DFT results

| Compound | Symmetry | Method | G [GPa] | Young's modulus of elasticity [GPa] | experiment |
|---|---|---|---|---|---|
| zinc-blende CoO | F-43m | DFT (r2SCAN) | 37 | 103 | CoO (Fm-3m): Young's modulus 191 GPa (polycrystal, 298 K); CoO (cubic, Fm-3m): shear modulus 70 GPa (polycrystal, 293 K) |
| Ba3Hf2O7 | I4/mmm | DFT (r2SCAN) | 75 | 189 | - |
| Ta3Nb2Re | Cmmm | DFT (r2SCAN) | 64 | 174 | - |
| Ca3PtBi2 | Pnma | DFT (r2SCAN) | 24 | 61 | - |